First-principles data

the reaction (CH3)3CNH2* → CH3C(CH2)(CH3)NH2* + H* on Mo(110) precovered with 5.3 Br per nm², 1.12 nm² cell | r2SCAN+rVV10//rev-vdW-DF2 (remark: the same calculation in rev-vdW-DF2 missed its lab check on clean surfaces' barriers; the layer rearranges into a higher form than its reference, and a lower one may exist; any barrier to entering the layer is left out) | saddle-point energy with respect to the gaseous reactant -0.26 eV
CH3CH(CH2)CH3 transfer from adsorbed CpAl(CH3CH(CH2)CH3)2 to the Al/Ru-terminated RuAl(110) surface to leave adsorbed CpAl(CH3CH(CH2)CH3) | rev-vdW-DF2 (remark: this method missed its lab check; the barrier may be too low, as DFT didn't follow the whole path) | saddle-point energy with respect to the gaseous reactant -2.83 eV
reaction Ir(hfac)(CO)2* → Ir(hfac)(CO)* + CO* on Ir(111) precovered with 7.4 Si per nm², 1.61 nm² cell, hfac: hexafluoroacetylacetonate | RPBE//rev-vdW-DF2 (remark: the barrier may be too high, as the path starts above the reactants' lowest state) | saddle-point energy with respect to the gaseous reactant 0.24 eV
elementary step CH3CH(CH3)OH* → CH3C(CH3)OH* + H* on PF3-covered Rh(111) with 3.0 preadsorbed PF3 per nm², cell cross-section 1.01 nm^2 | r2SCAN+rVV10//rev-vdW-DF2 (remark: the same calculation in rev-vdW-DF2 missed its lab check on clean surfaces' barriers; any barrier to entering the layer is left out; the slab's lower magnetic state isn't used) | saddle-point energy with respect to the gaseous reactant -0.44 eV
elementary step CH3CH2OH* → CH2CH2OH* + H* on CH2CHCH2-covered Ru(0001) with 2.9 preadsorbed CH2CHCH2 per nm², cell cross-section 1.02 nm^2 | optB88-vdW//rev-vdW-DF2 (remark: the same calculation in rev-vdW-DF2 missed its lab check on clean surfaces' barriers; any barrier to entering the layer is left out) | saddle-point energy with respect to the gaseous reactant 0.26 eV
reaction Cu(Me-amd)* → Cu* + Me-amd* on Al-terminated θ-CuAl2(001) precovered with 2.7 CH3CH(CH2)CH3 per nm², 1.46 nm² cell, Me-amd: N,N'-dimethylacetamidinate | RPBE//rev-vdW-DF2 (remark: the saddle has no imaginary mode on a rigid slab; the surface itself rearranges; the search may have missed a lower arrangement of the layer) | saddle-point energy with respect to the gaseous reactant -2.13 eV
decomposition of surface-bound MoF5 to surface-bound MoF4 and F on Si-terminated Mo3Si(110) bearing an F precoverage of 14.8 per nm², cell cross-section 1.35 nm^2 | optB88-vdW//rev-vdW-DF2 (remark: the same calculation in rev-vdW-DF2 missed its lab check on clean surfaces' barriers; the layer has a lower arrangement that the search missed; the surface itself rearranges; the layer rearranges into a higher form than its reference, and a lower one may exist; may include a further rebuilding of the surface; only an estimate, as no saddle converged) | saddle-point energy with respect to the gaseous reactant 0.74 eV